Computed values

formula	symmetry	system	method	remark	result
gallium(III) sulfide	Imm2	-	DFT-LDA	-	longest distance from S to its first shell of neighbours 2.304 Å
germanium monosulfide	P6₃/mmc	-	rVV10	-	density of states within about 0.2 eV of the Fermi level 0.081 states/eV per atom; energy relative to the rocksalt structure 84.11 meV/atom
Y₂Pd₈GaAl	Cmmm	-	GGA-PBEsol	-	density of states within about 0.4 eV of the Fermi level 0.373 states/eV per atom
Na₂Nb₃S₆	R32	+2% strain along [0001], no Poisson relaxation	GGA-PBEsol	-	energy relative to the unstrained cell 1.675 meV/atom; uniaxial stress, positive in tension 1.724 GPa
RuCoAl2	Fm-3m	-	MACE-MPA-0 (machine-learned potential)	-	formation energy -0.65 eV/atom
BaSrTi2O6	P4/mmm	-	RPBE+U	doubtful	hole mass (harmonic mean over directions) 1.135 m_e
Cd₂PtZn	P4/mmm	under biaxial strain of -3.6% in the (001) plane	GGA-PBE	doubtful	mean Fermi velocity 9.553 10⁵ m/s
3R-MoS2	R3m	at 1 GPa	PBE+D3(BJ)	-	change in volume -1.878 %